{"formula": "LiGaS₂", "sg": "I4̄2d", "xc": "PET-MAD-S 1.6+D3(BJ) (machine-learned potential)", "elastic constant C44 [GPa]": 36.40, "highest zone-centre vibration of the computed cell [cm⁻¹]": 396.2, "Poisson's ratio (Hill average)": 0.289, "longitudinal speed of sound in a polycrystal [km/s]": 5.200, "transverse speed of sound in a polycrystal [km/s]": 2.834, "elastic Debye temperature [K]": 349.1}
{"formula": "HfPdCu", "sg": "I4mm", "xc": "PET-MAD-S 1.6 (machine-learned potential)", "elastic constant C44 [GPa]": 52.31, "Poisson's ratio (Hill average)": 0.319}
{"formula": "YPt₂Cu", "sg": "P4/mmm", "xc": "PET-OMat-S (machine-learned potential)", "elastic constant C44 [GPa]": 57.27, "Poisson's ratio (Hill average)": 0.333, "longitudinal speed of sound in a polycrystal [km/s]": 4.060, "transverse speed of sound in a polycrystal [km/s]": 2.032, "elastic Debye temperature [K]": 264.1}
{"formula": "LiHfPtGa", "sg": "F4̄3m", "xc": "PBEsol", "elastic constant C44 [GPa]": 109.5, "Poisson's ratio (Hill average)": 0.290, "longitudinal speed of sound in a polycrystal [km/s]": 4.474, "transverse speed of sound in a polycrystal [km/s]": 2.431, "elastic Debye temperature [K]": 325.6}
{"formula": "YIr₂Al₃", "sg": "P6/mmm", "xc": "MACE-MPA-0 (machine-learned potential)", "elastic constant C44 [GPa]": 74.68, "Poisson's ratio (Hill average)": 0.274, "longitudinal speed of sound in a polycrystal [km/s]": 5.047, "transverse speed of sound in a polycrystal [km/s]": 2.817, "elastic Debye temperature [K]": 360.3}
{"formula": "ordered WNbSi₃.₅Ge₀.₅", "sg": "I4mm", "xc": "PET-MAD-S 1.6 (machine-learned potential)", "elastic constant C44 [GPa]": 184.1, "Poisson's ratio (Hill average)": 0.154, "longitudinal speed of sound in a polycrystal [km/s]": 6.916, "transverse speed of sound in a polycrystal [km/s]": 4.423, "elastic Debye temperature [K]": 599.3}
{"formula": "Cd₃Zn₃Se₅Te", "sg": "P3m1", "xc": "PET-MAD-S 1.6 (machine-learned potential)", "elastic constant C44 [GPa]": 16.66, "Poisson's ratio (Hill average)": 0.326, "longitudinal speed of sound in a polycrystal [km/s]": 3.763, "transverse speed of sound in a polycrystal [km/s]": 1.912, "elastic Debye temperature [K]": 213.5}
{"formula": "TiVMoPt", "sg": "F4̄3m", "xc": "SG4", "elastic constant C44 [GPa]": 93.67, "Drude plasma energy (mean over directions) [eV]": 3.805, "resistivity times mean free path, ρλ (mean over directions) [10⁻¹⁶ Ω m²]": 10.03, "Poisson's ratio (Hill average)": 0.318, "longitudinal speed of sound in a polycrystal [km/s]": 5.665, "transverse speed of sound in a polycrystal [km/s]": 2.929}
{"formula": "NaLi₂As", "sg": "Fm3̄m", "xc": "vdW-DF-cx", "elastic constant C44 [GPa]": 23.89, "Poisson's ratio (Hill average)": 0.207, "longitudinal speed of sound in a polycrystal [km/s]": 4.746, "transverse speed of sound in a polycrystal [km/s]": 2.884, "elastic Debye temperature [K]": 369.0}
{"formula": "Li₂HfWO₆", "sg": "R3̄", "xc": "PET-OMAD-S (machine-learned potential)", "elastic constant C44 [GPa]": 97.40, "Poisson's ratio (Hill average)": 0.242, "longitudinal speed of sound in a polycrystal [km/s]": 5.843, "transverse speed of sound in a polycrystal [km/s]": 3.406, "elastic Debye temperature [K]": 510.6}
{"formula": "V₆WO₁₂", "sg": "R3̄", "xc": "PET-OMat-S (machine-learned potential)", "elastic constant C44 [GPa]": 83.11, "Poisson's ratio (Hill average)": 0.316, "longitudinal speed of sound in a polycrystal [km/s]": 7.134, "transverse speed of sound in a polycrystal [km/s]": 3.698, "elastic Debye temperature [K]": 558.0}
{"formula": "ZnLaYAl", "sg": "F4̄3m", "xc": "HSE06", "elastic constant C44 [GPa]": 55.12, "Poisson's ratio (Hill average)": 0.219, "longitudinal speed of sound in a polycrystal [km/s]": 4.566, "transverse speed of sound in a polycrystal [km/s]": 2.738, "elastic Debye temperature [K]": 306.4}
{"formula": "ordered Hg₀.₂Cd₀.₈S₀.₂Se₀.₈", "sg": "R3m", "xc": "Stillinger-Weber (force field)", "elastic constant C44 [GPa]": 27.16, "Poisson's ratio (Hill average)": 0.269, "longitudinal speed of sound in a polycrystal [km/s]": 3.937, "transverse speed of sound in a polycrystal [km/s]": 2.214, "elastic Debye temperature [K]": 243.9}
{"formula": "ordered PbSi₁.₅Ge₀.₅C₂", "sg": "I4̄m2", "xc": "MACE-MPA-0 (machine-learned potential)", "remark": "doubtful: it relaxed to a cell whose proportions differ from the given one's by over 8%", "elastic constant C44 [GPa]": 47.77, "Poisson's ratio (Hill average)": 0.350, "longitudinal speed of sound in a polycrystal [km/s]": 5.360, "transverse speed of sound in a polycrystal [km/s]": 2.573, "elastic Debye temperature [K]": 344.3}
{"formula": "Cs₂SrF₄", "sg": "I4/mmm", "xc": "PET-MAD-S 1.6 (machine-learned potential)", "elastic constant C44 [GPa]": 9.83, "Poisson's ratio (Hill average)": 0.309, "longitudinal speed of sound in a polycrystal [km/s]": 3.552, "transverse speed of sound in a polycrystal [km/s]": 1.866, "elastic Debye temperature [K]": 215.3}
{"formula": "TaRuNiAl", "sg": "P4mm", "xc": "MACE-MPA-0 (machine-learned potential)", "remark": "doubtful: it relaxed to a cell whose proportions differ from the given one's by over 8%", "elastic constant C44 [GPa]": 86.82, "Poisson's ratio (Hill average)": 0.334, "longitudinal speed of sound in a polycrystal [km/s]": 5.322, "transverse speed of sound in a polycrystal [km/s]": 2.654, "elastic Debye temperature [K]": 367.2}